First-principles data

[DD-PBE0 on HSE06 geometries] zinc-blende GaAs (space group F-43m), Pt on Ga's site, charge 0, spin 3/2, about Td symmetry, nucleus: Ga with 4 As at 2.45 Å, 6.94 Å from the atom with the most spin, mean of 12 alike (remark: the ground state is unsure; the isotropic part lacks core polarization): Fermi contact term for ⁶⁹Ga = -2.23 MHz, axial hyperfine coupling constant b of ⁶⁹Ga (with A∥ = a + 2b) = 0.06 MHz
[r2SCAN+rVV10] a shorted capacitor of wurtzite Zn0.67Mg0.33O (0001) between Al-ended RhAl(001) electrodes, 8 cation planes thick, ordered alloy with zigzag chains of the rarer cation, CsCl-type RhAl strained to fit the film, single domain (remark: the same calculation in HSE06 missed its lab check; the electrode is strained by up to 5.8%; an interface reacted; a band edge is near the Fermi level in r2SCAN+rVV10, so carriers may spill into the film): electron SBH at the interface on the tail side of the polarization vector = -0.77 eV, E_C − E_F at the interface that the polarisation points towards = -0.16 eV, p-type Schottky barrier with polarisation pointing away from the interface = 2.90 eV, p-type Schottky barrier with polarisation pointing towards the interface = 2.29 eV
[ωB97M-V//r2SCAN+rVV10] fluorine-terminated m-HfO2(-111) with a F surface density of 18.3 nm⁻², reaction HfH2* + 2 F* → Hf vacancy + HfH2F2(g) at a top Hf atom (originally bonded to 6 F; already out on the surface, 6.3 Å from its lattice site), rebuilt surface, 1.31 nm² simulation cell (remark: not checked against measurements; includes a rearrangement of the surface; the surface has many rebuilt forms, and lower ones may exist; the surface is metastable, as it has a lower form): desorption energy (E_des) of the etch product = 2.59 eV
[LDA on r2SCAN+rVV10 geometries] short-circuited TiN(111)/Al0.67Sc0.33N(0001)/TiN(111) capacitor with a wurtzite film and Ti-terminated electrodes, 8 cation planes thick, ordered alloy with zigzag chains of the rarer cation, rock-salt TiN strained to fit the film, single domain, with Y in place of all the outermost cations at its top interface (remark: not checked against measurements; the electrode is strained by up to 5.6%; an interface reacted): energy per unit area for upward polarization relative to downward = 0.32 J/m^2
[LAK on r2SCAN geometries] amorphous indium gallium zinc oxide with an atomic ratio of In:Ga:Zn = 1:2:1, In atom (bonded to 5 O; 3.32 Å from the defect) at an O vacancy (charge +2; the missing O was bonded to 2 In, 1 Ga and 1 Zn; nearest metals In at 2.3 Å, In at 2.5 Å, Ga at 2.5 Å, Zn at 2.5 Å and In at 3.3 Å) (remark: such values missed their lab check, which had only other elements; a learned potential made the glass): ¹¹⁵In quadrupole coupling C_Q (eQV_zz/h) = -116 MHz
[ωB97M-V/SMD//B3LYP-D4] first transition state for Si-O bond cleavage by F⁻ in the SiO2 cluster model SiF3-OSi(OH)3 in water, no further explicit waters, etchant at 1 mol/L, associative path; at this point: Si-F forms: Si-O WBO (bond to leaving group) = 0.81, partial charge on the central Si from IAO population analysis = 2.13 e, leaving-oxygen IAO charge = -1.03 e, Wiberg bond order of the Si–F bond being formed = 0.06
[optB86b-vdW] vertical heterostructure of one PtS2 monolayer on one polar α-In2Se3-type Al2Te3 monolayer, (2×2)/(√3×√3)R30° supercell, polar layer strained to match, polarization pointing toward PtS2 on its tetrahedral side (remark: not checked against measurements; rough, as the gap is nearly or fully closed): conduction band offset of PtS2 relative to the polar layer = -0.951 eV, PtS2 CBM referenced to the vacuum level on the polar-layer side = -5.661 eV
[LAK on r2SCAN geometries] amorphous Ga-Zn oxide (Ga:Zn = 1:1), O atom (bonded to 2 Ga and 1 Zn; 2.93 Å from the defect) at an O vacancy (charge 0; the missing O was bonded to 2 Ga and 1 Zn; nearest metals Zn at 1.5 Å, Ga at 1.6 Å, Ga at 2.5 Å, Zn at 3.0 Å and Ga at 3.3 Å) (remark: such values missed their lab check; a learned potential made the glass): ¹⁷O C_Q = 5.69 MHz
[ωB97X-D3(BJ)] post-reactive complex in the gas-phase reaction of WBr4F with HF to give WBr3F2 and HBr, multiplicity = 2: r(W–Br) of the scissile bond = 2.78 Å, W-Br MBO (bond broken on reaction) = 0.36, r(H–F) of the scissile bond = 3.45 Å, H-F MBO (bond broken on reaction) = 0.00, W–F distance (bond formed in the reaction) = 1.83 Å, W-F Mayer bond order (bond formed by the reaction) = 1.09
[optB88-vdW on rev-vdW-DF2 geometries] clean Au(111), ordered monolayer of the amine C8H19N (R-NH2 → RNH2*, R = octyl), 4.58 molecules per square nanometre, with 1 in the computational cell (remark: not checked against measurements; noisy by about 0.05 eV; without the herringbone reconstruction): bare-surface work function Φ_0 = 5.46 eV
[HSE06 hybrid DFT] In_As near the HfO2/In-terminated InAs(001) interface, 8.2 Å into the InAs from interface 1, the upper cation-terminated (001) face of InAs against HfO2, site bonded to 4 In (remark: one site in one model; not converged with the cell's size; this method missed its lab check): thermodynamic charge transition level ε(+2/+1) referenced to the InAs valence band maximum = 0.00 eV, E_CBM(InAs) − ε(+2/+1) = 0.24 eV, thermodynamic transition level ε(+2/+1) relative to the valence band maximum of amorphous HfO2 = 2.56 eV, E_c − E(+2/+1), amorphous HfO2 = 2.99 eV
[r2SCAN meta-GGA] trimolybdenum silicide (space group Pm-3n), He at a vacancy trap on the Si sublattice, 2 Mo and 4 Si around He, after a single Mo atom has migrated from its regular site to one normally occupied by Si (remark: not checked against measurements): binding energy of interstitial helium to the vacancy excluding ZPE (positive for attraction) = 3.24 eV, E_bind(He_i–vacancy) incl. ZPE (attraction positive) = 3.24 eV
[DD-r2SCAN] 2H-tungsten diselenide, chlorine-for-selenium substitution, total spin moment of 0 μB in the +1 charge state and 1 μB in the 0 charge state (remark: such barriers missed their lab check, and real ones can be far lower): height of the crossing point above the initial-state minimum in the configuration coordinate diagram, hole capture at q = 0 = 0.89 eV
[r2SCAN meta-GGA] Nb2N (space group P-31m), Pt migration by the interstitial mechanism: Bader atomic charge of platinum in the transition-state configuration = -1.29 e, m_Pt at the TS = 0 μB, defect relaxation volume in the saddle-point configuration = 18.6 Å^3, shortest Pt-Nb interatomic distance at the saddle point = 2.30 Å, shortest Pt-N interatomic distance at the saddle point = 2.77 Å
[DD-r2SCAN] corundum (alumina), fluorine-for-oxygen substitution paired with an yttrium-for-aluminum substitution, lowest-energy configuration for each charge state (remark: not checked against measurements): minimum principal component of the elastic dipole tensor, charge state -1, Fermi level at the valence band maximum (positive for expansion) = 13.0 eV, intermediate principal value of the elastic dipole tensor (positive = expansive) for charge state -1, Fermi level at the VBM = 36.2 eV, largest principal value of the elastic dipole tensor in charge state -1 with the Fermi level at the VBM (positive for lattice expansion) = 46.7 eV
[PBEsol on HSE06 geometries] carbon (space group Fd-3m), substitutional germanium impurity paired with a substitutional magnesium impurity, charge -1, spin 1/2, about Cs symmetry, nucleus: Ge with 4 C at 1.86 to 2.01 Å and 1 Mg at 2.25 Å, part of the defect, 2.01 Å from the atom with the most spin (remark: the isotropic part lacks core polarization): ⁷³Ge isotropic HF parameter a = -11.1 MHz, ⁷³Ge dipolar hyperfine constant T (A∥ = a_iso + 2T) = -1.20 MHz
[harmonic transition-state theory on rev-vdW-DF2] elementary step MoCl4* + * → MoCl3* + Cl* on Mo5Si3(110) with Si termination (remark: this method missed its lab check on barriers; a bond is so stretched that an adsorbate may be little more than its pieces; the path may not begin at the reactant's pose; it probably has a faster way to split): log10(k_1/s⁻¹), forward step, T = 200 °C = 12.4, log10(k_1/s⁻¹), forward step, T = 300 °C = 12.5, log10(k_1/s⁻¹), forward step, T = 400 °C = 12.5
[LAK on r2SCAN geometries] amorphous ternary oxide containing indium and zinc in a mole ratio of 1 to 2, O atom (bonded to 2 In and 2 Zn; 2.30 Å from the defect) at an O vacancy holding two H (charge +2; as one H on metal and a hydroxyl; the missing O was bonded to 2 In and 2 Zn; nearest metals Zn at 1.9 Å, In at 2.4 Å, Zn at 2.7 Å, In at 2.7 Å and Zn at 3.1 Å) (remark: such values missed their lab check; a learned potential made the glass): ¹⁷O C_Q = -1.47 MHz
[rev-vdW-DF2] Si(110) with adsorbed H covering the rest of the surface, band of the Si-H stretch of SiH bonded to three Si (2 modes per cell) beside the reacting site before the step SiH2Cl2(g) → SiH2Cl* + Cl* (at two bonded surface atoms (bare Ge and bare Ge)), cell area 1.3 nm²: average length of the stretching bonds = 1.509 Å
[HSE06 hybrid DFT] IGZO (space group P2/m), magnesium-for-zinc substitution paired with a nitrogen-for-oxygen substitution, ordered cation arrangement, at the O site with 2 Ga and 2 Zn nearest neighbours, mean distance 1.99 Å, net magnetization 2 μB in charge state +3 and 1 μB in charge state +2, metastable structure in charge state +3 (remark: one charge is never the lowest (negative U); the pair isn't bound at some charges; such barriers missed their lab check, and real ones can be far lower): Marcus barrier for conduction-band electron capture by the +3 charge state = 0.11 eV, height of the crossing point above the initial-state minimum in the configuration coordinate diagram, hole capture at q = +2 = 0.07 eV, Marcus barrier for hole capture in charge state +2 = 0.07 eV
[RPBE on r2SCAN geometries] Al3Ru2 (space group I4/mmm), tungsten-for-ruthenium substitution (remark: not checked against measurements): W impurity formation energy, referenced to bulk W and bulk Ru = 2.34 eV
[DD-PBE0 on r2SCAN geometries] Rh_i in amorphous ZrSiO4, charge +1, Fermi level at the gap centre, ⟨lowest-energy site⟩ averaged over the simulation cells (remark: not checked against measurements; a learned potential made the glass): solution energy relative to a free Rh atom = -3.06 eV
[r2SCAN+rVV10//rev-vdW-DF2] adsorbed NH2NH on Me-amd-precovered (2.5 nm⁻²) Rh(111), 1.57 nm² cell, Me-amd: N,N'-dimethylacetamidinate (remark: the same calculation in rev-vdW-DF2 missed its lab check on clean surfaces; the slab's lower magnetic state isn't used; the clean surface's cell may differ in width): ΔE_ads relative to the clean surface (positive = weaker adsorption) = 0.25 eV
[r2SCAN with semicore states] amorphous In-Ga-Zn oxide (In:Ga:Zn = 2:1:3), Zn atom (bonded to 4 O at 1.93 to 1.99 Å), defect-free, quenched sample 3 (remark: such values missed their lab check; a learned potential made the glass): zinc-67 quadrupolar coupling C_Q = 26.5 MHz
[r2SCAN meta-GGA] monoclinic zirconia (space group P21/c), vanadium-for-zirconium substitution, lowest-energy configuration for each charge state (remark: not checked against measurements): relaxation volume for q = +1, E_F at the VBM = -3.6 Å^3, defect relaxation volume in charge state +1 at E_F = E_CBM = -3.5 Å^3, formation energy shift per percent of tensile biaxial (001) strain, q = +1, at E_F = E_V = 200 meV/%, slope of defect formation energy vs. tensile strain, uniaxial stress along [100], charge +1, Fermi level at the valence band edge = 64 meV/%
[HSE06 ΔSCF on r2SCAN geometries] hexagonal La2O3 (space group P-3m1), F on O's site next to N on O's site, charge 0, on the O site with 6 La at 2.73 Å and the O site with 4 La at 2.37 to 2.45 Å, atom: O with 4 La at 2.31 to 2.46 Å, 4.9 Å from the defect (remark: such values missed their lab check): O 1s binding energy shift with respect to the corresponding site in the pristine bulk = 0.12 eV, ΔE_B(O 1s) relative to the perfect-crystal O site average = 0.25 eV
[r2SCAN ΔSCF on r2SCAN+rVV10 geometries] clean Cu(111), F atom (bonded to Ta; F-Ta 1.88 Å; one of 4 alike) of intact adsorbed TaF5, adsorbate coverage of 1.14 per nm² (remark: not checked against measurements): ΔE_B(F 1s) + Φ(adsorbate-free surface), relative to the average over 5 F bonded to Ta in gaseous TaF5 = -3.43 eV, initial-state part of the F 1s shift (relative to F bonded to Ta in gaseous TaF5, a mean over 5 such atoms, after adding the adsorbate-free surface's work function) = -0.66 eV, final-state (screening) part of the F 1s shift (relative to F bonded to Ta in gaseous TaF5, a mean over 5 such atoms, after adding the adsorbate-free surface's work function) = -2.77 eV
[r2SCAN ΔSCF on r2SCAN+rVV10 geometries] clean Ir(111), C atom (in C5H7O2; bonded to O and 2 C; one of 2 alike) of the adsorbed product of the step Cu(acac)2 → Cu(acac)* + acac*, adsorbate coverage of 0.98 per nm² (remark: not checked against measurements; the product may have lower forms): E_B(C 1s) + Φ(adsorbate-free surface) − E_B(C 1s of C bonded to 4 H in gas-phase CH4) = 0.33 eV, initial-state C 1s binding energy shift (vs. C bound to 4 H in gaseous CH4, work function of the adsorbate-free surface added) = 5.22 eV, final-state (FS) term of the C 1s CLS (ref. C bound to 4 H in CH4 gas, adsorbate-free surface WF added) = -4.89 eV
[PBEsol on rescaled r2SCAN geometries] Nb3Al (space group Pm-3n), free-standing 0.83 nm diameter [100] nanowire, 16 atoms per repeat, as Al4Nb12 (remark: this method missed its lab check on elements' work functions): workfunction ϕ = 3.90 eV
[PBE0-D3(BJ)//ωB97X-D3(BJ)] Sb(N(CH3)2)3 + SiH4 → Sb(N(CH3)2)2(SiH3) + HN(CH3)2 (silylation, gas phase) (remark: not checked against measurements): ΔH of reaction at 298 K = -7.7 kJ/mol
[LAK on r2SCAN geometries] BP (F-43m) with Si on 3.12% of the P sites (1.3×10²¹ cm⁻³), periodic array of neutral dopants, at the undoped r2SCAN lattice, no spin-orbit coupling (remark: not checked against measurements): Fermi energy measured down from the top of the valence band in the dopant-free host with as many holes and a uniform neutralizing background = 0.359 eV
[LAK on r2SCAN geometries] amorphous indium gallium zinc oxide with an atomic ratio of In:Ga:Zn = 2:3:1, O atom (bonded to 2 In and 1 Ga; to 2 In and 2 Ga without the defect; 2.18 Å from the defect) at an O vacancy holding one H (charge -1; as H on metal; the missing O was bonded to 1 In, 1 Ga and 2 Zn; nearest metals Zn at 1.8 Å, Zn at 1.9 Å, Ga at 2.1 Å, In at 2.4 Å and In at 3.4 Å) (remark: such values missed their lab check; a learned potential made the glass; metals trap two of the electrons, and in HSE06 such forms are almost never as stable as charge +1; the sign means little, as η is near 1): ¹⁷O C_Q = -3.56 MHz